Q: What does r²SCAN-D4/SMD//B3LYP-D4 give for the reaction in which H₃PO₄ cleaves the Ge–N bond of Ge(OH)₃-NHGe(OH)₃, a model fragment of an oxidised germanium nitride surface, in an aqueous medium (3 added explicit waters, c(etchant) = 1 mol/L, along the associative path) (remark: this method missed its lab check)?
A: The Gibbs free energy of association of the separated reactants into the reactant complex at 25 °C is -5.7 kJ/mol, the activation free energy from the separated reactants to the first transition state (Ge–O bond formation) at 25 °C is 0.8 kJ/mol, the free energy ΔG of the reaction intermediate referenced to infinitely separated reactants (adduct, 25 °C) is -28.0 kJ/mol, the Gibbs energy at 25 °C of the second transition state, where the germanium–nitrogen bond breaks, referenced to infinitely separated reactants is -8.0 kJ/mol and the Gibbs energy ΔG of the post-reactive complex relative to the reactants at infinite separation (25 °C) is -45.3 kJ/mol.